Simulation summary

In3GaAs4 (Pmm2), neutral Ga vacancy, 32-atom cell, from the pure elements / r2SCAN+D3(BJ)-ATM / formation energy E_f 3.86 eV
Au4In4Bi3Sb (Cm), neutral Au vacancy (next to 4 Bi, 3 In and 1 Sb), 36-atom cell, from the pure elements / r2SCAN meta-GGA (remark: doubtful: it includes the strain energy of another functional's geometry) / formation energy E_f 0.33 eV
Mg3Ir2RhIn3 (P-62m), neutral In vacancy, 27-atom cell, from the pure elements / r2SCAN+SOC (remark: doubtful: it includes the strain energy of another functional's geometry) / formation energy E_f 2.01 eV
As1 Ga4 In2 N5 (#143), neutral interstitial In (Inᵢ), 36-atom cell, chemical potentials of the pure elements / DFT (PBEsol) / formation energy E_f 7.10 eV